DFT results

formula & space group & theory & result \\
\hline
MgNb2Co3Sb3 & Cc & r2SCAN & per-atom electron population of the occupied Sb(5p) states 3.8; centroid of the occupied Sb 5p PDOS (E$_{VBM}$ = 0) -3.61 eV \\
HfLi$_{2}$Rb$_{2}$Se$_{4}$ & C2/m & r²SCAN+rVV10 & per-atom electron population of the occupied Rb(4p) states 6.0; centroid of the occupied Rb 4p PDOS (E$_{VBM}$ = 0) -10.82 eV; per-atom electron population of the occupied Hf(5d) states 2.6; per-atom electron population of the occupied Se(4p) states 5.0; centroid of the occupied Se 4p PDOS (E$_{VBM}$ = 0) -1.83 eV \\
Ag4TeCl2 & Cc & r²SCAN+rVV10 & per-atom electron population of the occupied Cl(3p) states 5.6; centroid of the occupied Cl 3p PDOS (E$_{VBM}$ = 0) -3.52 eV \\
Sn$_{3}$ZnY$_{3}$ & C2/m & r2SCAN & per-atom electron population of the occupied Y(4d) states 2.2; normalized first moment of the occupied Y 4d projected density of states about E$_{F}$ -1.96 eV; per-atom electron population of the occupied Zn(3d) states 9.9; normalized first moment of the occupied Zn 3d projected density of states about E$_{F}$ -7.76 eV; per-atom electron population of the occupied Sn(5s) states 1.4; normalized first moment of the occupied Sn 5s projected density of states about E$_{F}$ -7.76 eV \\
CsTi(C$_{2}$O$_{4}$)$_{2}$·5H$_{2}$O & P2$_{1}$/m & r²SCAN+U+rVV10 & per-atom electron population of the occupied Cs(5p) states 6.0; centroid of the occupied Cs 5p PDOS (E$_{VBM}$ = 0) -7.66 eV; per-atom electron population of the occupied Ti(3d) states 2.1; centroid of the occupied Ti 3d PDOS (E$_{VBM}$ = 0) -2.90 eV; per-atom electron population of the occupied H(1s) states 0.4; centroid of the occupied H 1s PDOS (E$_{VBM}$ = 0) -8.90 eV \\
AgRhS$_{2}$O$_{8}$ & C2/m & r2SCAN & per-atom electron population of the occupied O(2p) states 4.8; centroid of the occupied O 2p PDOS (E$_{VBM}$ = 0) -4.59 eV \\
GaAgCaSr & Amm2 & r2SCAN & per-atom electron population of the occupied Ag(4d) states 9.9; normalized first moment of the occupied Ag 4d projected density of states about E$_{F}$ -5.15 eV; per-atom electron population of the occupied Ga(4s) states 1.7; normalized first moment of the occupied Ga 4s projected density of states about E$_{F}$ -5.93 eV; per-atom electron population of the occupied Ga(4p) states 3.1; normalized first moment of the occupied Ga 4p projected density of states about E$_{F}$ -1.43 eV \\
(H$_{3}$O)K$_{2}$UO$_{2}$(C$_{2}$O$_{4}$)$_{2}$(HSeO$_{3}$)·H$_{2}$O & P$\bar{1}$ & r²SCAN+U & per-atom electron population of the occupied K(3p) states 6.0; centroid of the occupied K 3p PDOS (E$_{VBM}$ = 0) -10.95 eV; per-atom electron population of the occupied U(6d) states 1.7; centroid of the occupied U 6d PDOS (E$_{VBM}$ = 0) -3.85 eV; per-atom electron population of the occupied U(5f) states 2.5; centroid of the occupied U 5f PDOS (E$_{VBM}$ = 0) -1.97 eV \\
GaCu$_{3}$Zr$_{2}$ & Fmmm & r2SCAN & per-atom electron population of the occupied Ga(4p) states 2.7; normalized first moment of the occupied Ga 4p projected density of states about E$_{F}$ -2.76 eV \\
Sc6Ge2SiSe3 & C2/m & r2SCAN & per-atom electron population of the occupied Sc(3d) states 1.8; normalized first moment of the occupied Sc 3d projected density of states about E$_{F}$ -2.31 eV; per-atom electron population of the occupied Ge(4s) states 1.5; normalized first moment of the occupied Ge 4s projected density of states about E$_{F}$ -8.19 eV; per-atom electron population of the occupied Ge(4p) states 3.4; normalized first moment of the occupied Ge 4p projected density of states about E$_{F}$ -1.68 eV \\
Pb$_{2}$As$_{2}$Po$_{5}$ & P$\bar{3}$m1 & r²SCAN+rVV10 & per-atom electron population of the occupied As(4p) states 3.1; normalized first moment of the occupied As 4p projected density of states about E$_{F}$ -3.59 eV; per-atom electron population of the occupied Po(6p) states 4.1; normalized first moment of the occupied Po 6p projected density of states about E$_{F}$ -2.53 eV \\
ZrCa$_{2}$Na$_{3}$O$_{6}$ & C2/m & r2SCAN & per-atom electron population of the occupied Zr(4d) states 1.8; normalized first moment of the occupied Zr 4d projected density of states about E$_{F}$ -2.18 eV; per-atom electron population of the occupied O(2p) states 5.1; normalized first moment of the occupied O 2p projected density of states about E$_{F}$ -1.18 eV \\
Mn$_{2}$Nd & Ama2 & r2SCAN & per-atom electron population of the occupied Nd(5d) states 2.7; normalized first moment of the occupied Nd 5d projected density of states about E$_{F}$ -1.55 eV; per-atom electron population of the occupied Mn(3d) states 5.5; normalized first moment of the occupied Mn 3d projected density of states about E$_{F}$ -3.31 eV \\
Cs2Zn3Te4 & Ibam & r²SCAN+rVV10 & per-atom electron population of the occupied Cs(5p) states 6.0; centroid of the occupied Cs 5p PDOS (E$_{VBM}$ = 0) -8.53 eV; per-atom electron population of the occupied Zn(3d) states 10; centroid of the occupied Zn 3d PDOS (E$_{VBM}$ = 0) -6.56 eV; per-atom electron population of the occupied Te(5s) states 1.9; centroid of the occupied Te 5s PDOS (E$_{VBM}$ = 0) -10.48 eV \\
AlGa$_{2}$Fe$_{6}$ & C2/m & r2SCAN & per-atom electron population of the occupied Al(3p) states 2.5; normalized first moment of the occupied Al 3p projected density of states about E$_{F}$ -3.98 eV \\
Ta$_{2}$HfN & P4/nmm & r2SCAN & per-atom electron population of the occupied Hf(5d) states 2.6; normalized first moment of the occupied Hf 5d projected density of states about E$_{F}$ -3.71 eV; per-atom electron population of the occupied Ta(5d) states 3.9; normalized first moment of the occupied Ta 5d projected density of states about E$_{F}$ -1.98 eV; per-atom electron population of the occupied N(2p) states 4.1; normalized first moment of the occupied N 2p projected density of states about E$_{F}$ -5.77 eV \\